Calculated properties

With r²SCAN+rVV10, we obtain for trigonal AsCd2FSe4 (P-3m1) a density of 5.83 g/cm³, an energy above competing phases of 305 meV/atom, a cohesive energy of 2.66 eV/atom and a states at Fermi level of 0.52 per eV per atom.

Calculations on triclinic In3O6W (P-1) with HSE06 (remark: the magnetic order is undecided) yield a largest atomic moment of 0.87 μB, a magnetisation of 0.00 T and a lead of parallel spins over the best other order of -73 meV per magnetic atom.

Calculations on rhombohedral Bi2HgSe4 (R-3m) with r²SCAN+D4 yield a volume of 27.6 Å³ per atom.

Calculations on Li2FeF4 (Pbam) with r²SCANh yield a formation energy of -2.91 eV per atom.

Calculations on orthorhombic IrO5Sr2 (Pnma) with r2SCAN yield a shear modulus of 56 GPa and a Young's modulus of 142 GPa.

Calculations on Mn8Si (Cmcm) with r2SCAN yield a formation energy of -0.09 eV per atom.

With r²SCAN+U+rVV10, we obtain for BiV3O6 (Pbcm) a volume of 11.2 Å³ per atom.

Calculations on monoclinic O5PScV (C2/c) with r²SCAN+U yield a largest atomic moment of 2.19 μB, a magnetisation of 0.00 T and a lead of parallel spins over the best other order of -38 meV per magnetic atom.

Calculations on monoclinic HfRu2Te6 (Pm) with r²SCAN+rVV10 yield a density of 8.36 g/cm³, an energy above competing phases of 35 meV/atom, a cohesive energy of 4.47 eV/atom and a states at Fermi level of 0.10 per eV per atom.

Calculations on hexagonal Mn4Nb3Si4Zr (P-62m) with LDA (remark: the magnetic order is undecided) yield a largest atomic moment of 0.91 μB, a magnetisation of 0.00 T, a size of the spin polarisation at Fermi level of 1 % and a lead of parallel spins over the best other order of -18 meV per magnetic atom.

With G0W0 with the Bethe-Salpeter equation (from r²SCAN), we obtain for triclinic I3NNd2 (P-1) (remark: 4f levels left out) a calculated optical gap by G0W0 and the Bethe-Salpeter equation of 3.80 eV, an energy of the lowest direct exciton by G0W0 and the Bethe-Salpeter equation of 3.83 eV and a calculated binding energy of the exciton that the optical gap counts of 0.47 eV.

With HSE06, we obtain for Y2SnSe4 (Pnma) a calculated band gap of 2.01 eV.